First-principles data

Formula, Symmetry, Theory, net magnetic moment μ [Bohr magnetons per atom]
NaAg3Ga2, P6/mmm, r2SCAN, 0.00